First-principles data

amorphous In-Ga-Zn oxide (In:Ga:Zn = 1:1:4), Zn atom (bonded to 4 O; 3.25 Å from the defect) at an O vacancy (charge 0; the missing O was bonded to 2 In and 2 Zn; nearest metals In at 1.5 Å, Zn at 1.8 Å, Zn at 2.2 Å, Ga at 3.0 Å and In at 3.1 Å); LAK on r2SCAN geometries (remark: such values missed their lab check; a learned potential made the glass); quadrupole coupling C_Q of ⁶⁷Zn: 40.1 MHz
cubic Y2O3 [Ia-3], Hf on Y's site next to N on O's site, charge -1, spin 1/2, on the Y site with 6 O at a mean 2.28 Å, about C1 symmetry, nucleus: O with 4 Y at 2.21 to 2.28 Å, 4.15 Å from the atom with the most spin; hybrid DFT (HSE06); net p spin on the atom (in its PAW sphere): 0.013 electrons
OH-terminated amorphous SiO₂ (4.1 OH nm⁻²), band of the Si-O stretch of OH bonded to Si (the higher in wavenumber of 2 such; 2 modes per cell) at the reacting site before the step O-H* + O-Hf(C5H5)(NMe2)2* → (O)2Hf(C5H5)(NMe2)* + HNMe2 (earlier: HfCp(NMe2)3 binds at O-H and loses NMe2 as HNMe2), lateral cell size 1.5 nm²; r2SCAN+rVV10 (remark: not checked against measurements; one small patch, and a learned potential made the glass); infrared intensity (per cell, field normal to the surface): 360 km/mol
F-terminated α-Al₂O₃(0001) (10.2 F/nm²), reaction Al* + 3 F* + 3 iPrOH(g) → Al vacancy + Al(OiPr)3(g) + 3 HF(g) at a top Al atom (originally bonded to 3 F and 3 O), 1.37 nm² supercell with the surface rebuilt; rev-vdW-DF2//r2SCAN+rVV10 (remark: r2SCAN+rVV10 missed its lab check on which materials etch; the surface has many rebuilt forms, and lower ones may exist); overall reaction energy per atom removed: 5.50 eV
clean GaN(000-1)-2×2 with Ga adatoms, reaction B(C2H5)3(g) → B(C2H5)2* + C2H5* (dissociative adsorption; B(C2H5)2 goes to the N rest atom and C2H5 to the Ga adatom) at an adatom and the nearest rest atom (bare Ga and bare N), 1.05 nm² cell; RPBE//r2SCAN+rVV10 (remark: r2SCAN+rVV10 missed its lab check on barriers); activation barrier (from the adsorbed state): 0.35 eV; transition-state energy (relative to the separated reactants): 1.03 eV; reverse barrier: 2.51 eV; overall barrier (largest rise from any state to a later one): 1.03 eV
intermediate of the gas-phase ligand exchange Cu(iPr-amd) + Al(N(CH3)2)3 → Cu(N(CH3)2) + Al(N(CH3)2)2(iPr-amd), singlet, with both the old and the new bonds; iPr-amd: N,N'-diisopropylacetamidinate; PW6B95-D3(BJ)//ωB97X-D3(BJ) (remark: not checked against measurements); enthalpy at 298 K relative to the separated reactants: -251.5 kJ/mol
gaseous Si(OMe)3(acac)⁻, doublet, anion of: (acetylacetonato)trimethoxysilane; ωB97X-D3(BJ); zero-point energy: 6.565 eV
monoclinic hafnium oxide [P2₁/c], S–F complex (S_{O}–Fᵢ), charge 0, spin 1/2, on the O site with 3 Hf at a mean 2.08 Å, about C1 symmetry, nucleus: O with 3 Hf at 2.06 to 2.12 Å, 2.48 Å from the atom with the most spin; hybrid DFT (HSE06) (remark: this charge is never the stable one); isotropic ¹⁷O hyperfine coupling a: -31.8 MHz; axial ¹⁷O hyperfine coupling b (A∥ = a + 2b): -17.0 MHz; quadrupole coupling eQVzz/h of ¹⁷O: -1.29 MHz; field-gradient asymmetry η: 0.22; net spin on the atom (in its Voronoi cell): 0.103 electrons; net s spin on the atom (in its PAW sphere): 0.004 electrons